[PBEsol on HSE06 geometries] α-Al2O3, Zn-Hf pair (Zn_{Al}–Hf_{Al}), charge -1, spin 1/2, about C1 symmetry, nucleus: Zn with 6 O at 1.91 to 2.25 Å, part of the defect, 2.82 Å from the atom with the most spin (remark: the isotropic part lacks core polarization): isotropic part of the zinc-67 hyperfine coupling = 23.9 MHz, axial hyperfine parameter b(⁶⁷Zn) (where A∥ = a + 2b) = 0.47 MHz
[DD-PBE0 on HSE06 geometries] wurtzite ZnO (P63mc), N on O's site next to S on O's site, charge 0, spin 1/2, about Cs symmetry, nucleus: Zn with 2 O at 1.95 Å, 1 N at 1.98 Å and 1 S at 2.26 Å, 1.98 Å from the atom with the most spin (remark: the isotropic part lacks core polarization): isotropic part of the zinc-67 hyperfine coupling = -18.3 MHz, axial hyperfine parameter b(⁶⁷Zn) (where A∥ = a + 2b) = 6.41 MHz
[PBEsol on HSE06 geometries] wurtzite AlN, Zn-Si pair (Zn_{Al}–Si_{Al}), charge +1, spin 1/2, about C1 symmetry, nucleus: Zn with 4 N at 1.95 to 2.22 Å, part of the defect, 2.22 Å from the atom with the most spin (remark: the isotropic part lacks core polarization): isotropic part of the zinc-67 hyperfine coupling = -16.3 MHz, axial hyperfine parameter b(⁶⁷Zn) (where A∥ = a + 2b) = 8.05 MHz